r2SCAN+rVV10 predicts that polar orthorhombic (Pca21) HfO2 with Lu on 12.5% of the cation sites and Nb on 12.5% of the cation sites (stress-free, one quasi-random Hf24Lu4Nb4O64 cell, lowest unconstrained path found for polarization reversal in 32 formula units) has a VTS per cation of 33.51 Å³ and a calculated VBM–CBM gap (at the transition state) of 3.5 eV.
scalar-relativistic r2SCAN predicts that the isolated neutral Zr–Zr diatomic system (pair energy minus the sum of the isolated-atom energies, lowest state found) (remark: not checked against measurements; the basis may hold a barely bound electron too tightly) has a two-body interaction energy at 0.35 Å separation of 6593.6 eV.
r2SCAN gives interstitial Li in amorphous SrTiO3 (charge state +1, ground-state site in each structural model, averaged over models) (remark: this method missed its lab check; a learned potential made the glass) a NN distance around Li of 1.85 Å.
B2GP-PLYP-D3(BJ)//ωB97X-D3(BJ) gives the gas-phase dissociative electron attachment e⁻ + LaCl3(PH3) → LaCl2(PH3)⁻ + Cl (remark: not checked against measurements; a ground state's spin is unsure) a 0 K thermochemical threshold energy of 4.55 eV.